reaction Ni(CH2CHCH2)(Cp)* → Ni(CH2CHCH)(Cp)* + H* on Ni/Si-terminated NiSi(111) precovered with 2.6 Si per nm², supercell area of 1.16 nm² by harmonic transition-state theory on r2SCAN+rVV10//rev-vdW-DF2 (remark: the same calculation in rev-vdW-DF2 missed its lab check on clean surfaces' barriers; may be too fast, as any rise to the separated fragments isn't counted) => log10 of the forward rate constant in s⁻¹ (200 °C) 3.3, log10 of the forward rate constant in s⁻¹ (300 °C) 5.1, log10 of the forward rate constant in s⁻¹ (400 °C) 6.3, log10 of the reaction probability per collision from the gas (300 °C) 0.0
alpha-quartz SiO2, (C_O–H_i) defect complex, charge 0, spin 1/2, about C1 symmetry, nucleus: O with 2 Si at 1.61 to 1.62 Å, 2.85 Å from the atom with the most spin by r2SCAN on HSE06 geometries (remark: in a test radical the isotropic part was over 25% off the all-electron value) => isotropic ¹⁷O hyperfine coupling a -3.50 MHz, axial ¹⁷O hyperfine coupling b (A∥ = a + 2b) -4.05 MHz